{"formula": "Ba1 Co4 O8 Sr1", "sg": "P-3", "xc": "DFT-PBEsol", "lattice parameter along the a axis [Å]": 5.259, "cell parameter along the c axis [Å]": 8.121, "ρ [g/cm^3]": 5.026, "mean nearest-neighbour distance [Å]": 1.936, "minimum distance from Sr to its nearest neighbors [Å]": 2.483, "maximum first-shell Sr–neighbour separation r_max [Å]": 2.483}
{"formula": "K4BeAsP", "sg": "R3m", "xc": "rSCAN", "computed electronic band gap [eV]": 1.37}